Computed values

Formula	Symmetry	System	Method	Remark	Result
orthorhombic Rb2CuVS4	Fddd, #70	(010)-oriented surface, 13.2 Å film	DFT-PBEsol	-	surface energy σ 0.27 J m⁻²
Cu4In3Bi	Pmm2	-	DFT-PBEsol	-	bulk modulus B 84 GPa
hexagonal Ca3RhGa3Ge2	P-62m, #189	(10-10)-oriented surface, 11.9 Å film	optB88-vdW	doubtful: it includes the strain energy of another functional's geometry	surface energy σ 1.03 J m⁻²
tetragonal IrNi2	I4/mmm, #139	Pt_Ni center, 1 in 18	PET-OMat-S (machine-learned potential)	-	ΔE_sub -0.05 eV
rhombohedral Pb4CdSTe4	R-3m, #166	(11-20)-oriented surface, 8.8 Å film	DFT-HSE06	-	ionization energy 5.12 eV
monoclinic In2AlSb3	Cm, #8	-	DFT-r2SCAN	-	mean density of states in a window of roughly ±0.2 eV centred on E_F 0.383 states/eV per atom
orthorhombic NiCo2Ge2	Pmma, #51	-	DFT-PBEsol	-	lattice constant a 4.906 Å; lattice parameter b 3.766 Å; c-axis length 6.569 Å
monoclinic AgAlSeSO8	Cm, #8	-	DFT-HSE06	-	density 3.865 g/cm3; mean nearest-neighbour distance 1.630 Å; lattice constant a 8.100 Å; lattice parameter b 5.177 Å; c-axis length 7.671 Å; β (conventional cell) 87.11 deg
orthorhombic Nb2TiVO8	Imm2, #44	-	DFT-PBEsol	-	formation energy -2.72 eV per atom
tetragonal Mg4YPt2	P4_2/mnm, #136	(001)-oriented surface, 4.4 Å film	PET-OMAD-S (machine-learned potential)	-	surface energy σ 1.00 J m⁻²
Ag2SiTe3	Imm2	(010) surface, 6.5 Å film	DFT (LDA)	-	work function Φ 4.94 eV
cubic NiAl12	Im-3, #204	neutral Al_Ni center, 52-atom cell	rev-vdW-DF2	-	mean density of states in a window of roughly ±0.4 eV centred on E_F 0.380 states/eV per atom